| Compound | Space group | Method | Net moment [μB/atom] |
|---|---|---|---|
| Cl4 K1 V1 | I4_1/amd | r²SCAN+U+rVV10 | 0.3 |